r2SCAN predicts that MgHf<sub>5</sub>Ir<sub>6</sub> (No. 71) has a ρλ along the worst axis of 32.8 ×10⁻¹⁶ Ω m².